Crystal; Space group; Case; Functional; Remark; Result; measured
hexagonal Ti3In3Al2 (10-10); P-62m, hexagonal; 19.2 Å thick film; r²SCAN+rVV10; -; surface energy 1.57 J/m2; -
GaBP2; Pm; -; HSE06 hybrid DFT; -; "theoretical widest gap near the Fermi level 1.287 eV; theoretical gap between filled and empty levels 1.287 eV"; -
monoclinic TaW3SSe7; Cm, monoclinic; substitutional Te on the Se site (Te(Se)) (site 4 of 7), doped with 14.3% tellurium; optB88-vdW; -; density of states within about 0.4 eV of the Fermi level 0.308 states/eV per atom; -
tetragonal AuIn8 (100); I4/mmm, tetragonal; 19.6 Å thick film; HSE06 hybrid DFT; -; theoretical band gap 0.00 eV; -
KCNS; -; (010)-oriented slab, ~13 Å thick, outermost S replaced by Te; MS2; -; electron affinity 1.69 eV; -
tetragonal PtNi4 (110); I4/m, tetragonal; 4.0 Å thick film; PBEsol+SOC; doubtful: it includes the strain energy of another functional's geometry; surface energy 2.64 J/m2; -
rhombohedral MoPd4; R-3m, rhombohedral; neutral vacant Pd site (Va(Pd)) (next to 12 Pd), simulation box of 35 atoms; GGA-PBEsol; -; density of states within about 0.4 eV of the Fermi level 1.143 states/eV per atom; -
ZrTi3Fe4; P4/mmm; neutral Ti vacancy (site 3 of 3), 32-atom cell; r2SCAN meta-GGA; -; "mean outward shift of the defect site's first shell of neighbours 0.053 Å; largest shift of a host atom 0.124 Å"; -
monoclinic MgCdIn4O8; C2/m, monoclinic; substitutional Ti on the In site (Ti(In)) (6-fold site), on 1 of 8 sublattice sites; GGA-PBEsol; -; substitution energy -3.60 eV; -
monoclinic ordered InP0.25As0.75 (010); Cm, monoclinic; 8.5 Å thick film; r2SCAN meta-GGA; -; ionization energy 5.22 eV; -
Mo2IrCo; P4/mmm; (110) surface, 5.7 Å film; r2SCAN meta-GGA; -; work function 4.51 eV; -
LaAu3In4; P4/mmm; neutral In vacancy, 32-atom cell; r²SCAN+D3(BJ)-ATM; -; density of states within about 0.4 eV of the Fermi level 0.441 states/eV per atom; -
tetragonal LaRhGe; I41md, tetragonal; -; BEEF-vdW; doubtful: it includes the strain energy of another functional's geometry; energy of formation -0.87 eV/atom; -
cubic ScIrRh6; Fm-3m, cubic; substitutional Lu on the Sc site (Lu(Sc)), on 1 of 4 sublattice sites; rMS-RPBEl; doubtful: it includes the strain energy of another functional's geometry; substitution energy 0.62 eV; -
D022 VAl3; -; substitutional Ta on the Al site (Ta(Al)) (site 2 of 2), on 1 of 27 sublattice sites; GGA-PBEsol; -; substitution energy 1.60 eV; -
Cs2CuBrCl6; I4/mmm; -; GGA-PBEsol; doubtful; "mean electronic relative permittivity 9.138; long-wavelength refractive index (mean over directions) 3.023"; -
cubic AlVO4; F-43m, cubic; -; HSE06 hybrid DFT; -; "theoretical widest gap near the Fermi level 5.072 eV; theoretical gap between filled and empty levels 5.072 eV"; -
trigonal Ca3Cu2Mn2As4; P-3m1, trigonal; substitutional Ge on the As site (Ge(As)) (3-fold site), on 1 of 12 sublattice sites; r2SCAN meta-GGA; -; "lattice constant a 4.170 Å; lattice constant c 15.07 Å; mean distance from the doped site to its 3 nearest neighbours 2.394 Å; change in volume per atom 0.347 %"; -
Au8ZnAl2; P-1; -; r2SCAN meta-GGA; -; volume 17.1 Å³/atom; -
Ti5Nb3CN7; Cm; Zr substituting for Ti (site 3 of 4), 1 in 10; PET-MAD-S 1.6 (machine-learned potential); -; substitution energy 0.21 eV; -
YAgAl4Ge2; R-3m; (10-10) surface, 6.1 Å film; GGA-PBEsol; -; work function 4.11 eV; -
monoclinic SiSe2; C2/m, monoclinic; substitutional Te on the Se site (Te(Se)), on 1 of 24 sublattice sites; DD-RSH-CAM; -; "theoretical widest gap near the Fermi level 3.607 eV; theoretical gap between filled and empty levels 3.607 eV"; undoped SiSe2 (phase not stated): band gap = 2.4 eV
orthorhombic RhIn2S4; Imma, orthorhombic; neutral In self-interstitial (In(i)), simulation box of 28 atoms; MS-B86bl; -; density of states within about 0.4 eV of the Fermi level 0.165 states/eV per atom; -
tetragonal RhPt2Zn; I4/mmm, tetragonal; -; HSEsol; -; "density of states within about 0.2 eV of the Fermi level 0.382 states/eV per atom; spin polarisation near the Fermi level 33.52 %; largest spin moment on one atom 1.001 μB"; -
hexagonal ordered ScSe0.5S0.5 (11-20); P63/mmc, hexagonal; 9.2 Å thick film; DFT-LDA; -; theoretical band gap 0.00 eV; -
orthorhombic CuPtSb; Cmce, orthorhombic; -; r2SCAN meta-GGA; -; "lattice constant a 5.394 Å; lattice constant b 12.03 Å; lattice constant c 6.511 Å; density 11.96 g/cm³; mean distance to the nearest neighbour 2.641 Å; shortest distance between two atoms 2.619 Å"; -
MgYPd5AsP; P4mm; -; MACE-MPA-0 (machine-learned potential); -; volume 16.6 Å³/atom; -
orthorhombic MgO; Ibam, orthorhombic; neutral H interstitial defect (H(i)), Mg-rich case, periodic cell with 48 atoms; GGA-PBEsol; -; defect formation energy 1.93 eV; -
In6GaTe4Se3; Cm; neutral Se-on-Te antisite (site 2 of 4), 42-atom cell, from the pure elements; MS-PBEl; doubtful: it includes the strain energy of another functional's geometry; defect formation energy -0.15 eV; -
orthorhombic Sc5AlN6 (010); Cmmm, orthorhombic; 19.8 Å thick film; GGA-PBEsol; -; ionization energy 3.38 eV; -
orthorhombic Ti2NbAl3 (010); Cmmm, orthorhombic; 11.9 Å thick film; HSE06 hybrid DFT; -; work function 4.02 eV; -
monoclinic MgCd2Zn2O5; Cm, monoclinic; substitutional Ga on the Cd site (Ga(Cd)) (site 1 of 2), on 1 of 10 sublattice sites; r2SCAN meta-GGA; -; "lattice constant a 11.10 Å; lattice constant b 3.343 Å; lattice constant c 8.241 Å; mean distance from the doped site to its 4 nearest neighbours 1.878 Å; change in volume per atom -1.023 %"; -